| Formula | Symmetry | Case | Functional | Remark | Result |
|---|---|---|---|---|---|
| HfZrTi2O8 | I-4m2 | neutral Ti vacancy (site 2 of 2), 36-atom cell | DFT (PBEsol) | - | total magnetization of the cell 4 Bohr magnetons; largest single-site spin moment (m$_{max}$) 0.618 Bohr magnetons |
| CdZnTe$_{2}$ | R3m, No. 160 | Mn$_{\mathrm{Zn}}$, 25% Mn-doped | DFT (PBEsol) | - | total magnetization of the cell 5 Bohr magnetons; largest single-site spin moment (m$_{max}$) 4.382 Bohr magnetons |
| IrCo3Si4 | R3 | neutral Si vacancy (next to 6 Co, 1 Ir and 6 Si), 32-atom cell | DFT (PBEsol) | doubtful: the moment doesn't fit the electron count, so bands are partly filled on this k-mesh | total magnetization of the cell 2.523 Bohr magnetons; largest single-site spin moment (m$_{max}$) 0.293 Bohr magnetons |
| Cu$_{2}$AlGaSe$_{4}$ | I$\bar{4}$, No. 82 | Sb$_{\mathrm{Se}}$, 1 in every 16 substituted | DFT (r2SCAN) | doubtful | total magnetization of the cell 0.137 Bohr magnetons; largest single-site spin moment (m$_{max}$) 0.025 Bohr magnetons |
| In3GaTe2Se2 | P3m1 | neutral In-on-Te antisite (next to 3 Ga), 32-atom cell | PBEsol+D3(BJ) | doubtful: the moment doesn't fit the electron count, so bands are partly filled on this k-mesh | total magnetization of the cell 0.646 Bohr magnetons; largest single-site spin moment (m$_{max}$) 0.055 Bohr magnetons |
| wurtzite magnesium telluride | - | neutral Li$_{\mathrm{i}}$, 36-atom simulation cell | SCAN | doubtful: the moment doesn't fit the electron count, so bands are partly filled on this k-mesh | total magnetization of the cell 0.750 Bohr magnetons; largest single-site spin moment (m$_{max}$) 0.056 Bohr magnetons |
| Cs$_{2}$SnSe$_{3}$ | C2/m, No. 12 | Sr$_{\mathrm{Cs}}$ (7-fold site), 25% Sr-doped | DFT-LDA | doubtful | total magnetization of the cell 0.231 Bohr magnetons; largest single-site spin moment (m$_{max}$) 0.035 Bohr magnetons |
| Na5Cl4Br | R-3m | neutral H interstitial, 30-atom cell | DFT (PBEsol) | - | total magnetization of the cell 1 Bohr magnetons |